{"compound": "Cu(111) (clean surface)", "system": "In atom (bonded to 3 Cu of the surface) of reacted InI3 (split into In (on Cu) and 3 × I (on Cu)), adsorption density 1.14 nm⁻²", "method": "PBEsol ΔSCF on r²SCAN+rVV10 geometries", "remark": "its lab check passed, but had no case like this; its calibration, in a metal, may not carry over; other products may be lower", "In 3d5/2 core-level binding energy relative to E_F (calibrated against one experimental peak) [eV]": 444.13}
{"compound": "hydroxylated wurtzite ZnO(10-10), with 3.0 terminal OH, 3.0 bridging OH and 3.0 H2O per nm²", "system": "In atom (in C2H6In; bonded to 2 C, and to 2 O of the surface) of the adsorbed product of the step O-H* + InMe3 → O-InMe2* + CH4, coverage 0.75 per nm²", "method": "r²SCAN ΔSCF on r²SCAN+rVV10 geometries", "remark": "its lab check passed, but had no case like this; its calibration, in a metal, may not carry over; the product may have lower forms", "In 3d5/2 core-level binding energy (CLBE, from the surface's pre-adsorption vacuum level, aligned to one measured peak) [eV]": 449.40}
{"compound": "hydroxylated cubic bixbyite In2O3(111) (3.4 bridging OH/nm²)", "system": "surface In atom (bonded to 5 O, and to O of the adsorbate; 1.4 Å below the adsorbate-free surface's top heavy atom; one of 2 alike) beside the adsorbed product of the step O-H* + Ti(OiPr)4 → O-Ti(OiPr)3* + iPrOH, adsorption density 0.56 nm⁻²", "method": "r²SCAN ΔSCF on r²SCAN+rVV10 geometries", "remark": "its lab check passed, but had no case like this; its calibration, in a metal, may not carry over; the product may have lower forms", "In 3d5/2 core-level binding energy (CLBE, from the surface's pre-adsorption vacuum level, aligned to one measured peak) [eV]": 448.42}
{"compound": "clean In0.5Ga0.5As(110) surface", "system": "surface In atom (bonded to 3 As, and to Br of the adsorbate; 0.3 Å below the adsorbate-free surface's top heavy atom) beside reacted HBr (split into Br (on In) and H (on As)), adsorption density 0.69 nm⁻²", "method": "PBEsol ΔSCF on r²SCAN+rVV10 geometries", "remark": "its lab check passed, but had no case like this; the alloy is an ordered stand-in; its calibration, in a metal, may not carry over; other products may be lower", "In 3d5/2 core-level binding energy (CLBE, from the surface's pre-adsorption vacuum level, aligned to one measured peak) [eV]": 448.75}
{"compound": "surface-hydroxylated anatase TiO2(001) (4.7 OH_t/nm²)", "system": "In atom (bonded to 3 C, and to O of the surface) of intact adsorbed InMe3, adsorption density 0.78 nm⁻²", "method": "HSE06 ΔSCF on r²SCAN+rVV10 geometries", "remark": "its lab check passed, but had no case like this; the real surface's full reconstruction is left out; its calibration, in a metal, may not carry over", "In 3d5/2 core-level binding energy (CLBE, from the surface's pre-adsorption vacuum level, aligned to one measured peak) [eV]": 449.11}